{"compound": "a-InGaZnO4 (cooling rate 270 K/ps)", "system": "O atom (bonded to 1 Ga and 3 Zn; to 1 In and 3 Zn without the defect; 2.50 Å from the defect) at an O vacancy (charge 0; the missing O was bonded to 2 In and 1 Ga; nearest metals Ga at 1.1 Å, In at 2.0 Å, In at 3.0 Å, Zn at 3.2 Å and In at 3.6 Å)", "method": "r²SCAN", "remark": "such values missed their lab check; a learned potential made the glass; includes a lasting rearrangement of the glass", "C_Q (e²qQ/h) of ¹⁷O [MHz]": 1.63, "asymmetry parameter of the nuclear quadrupole interaction": 0.19}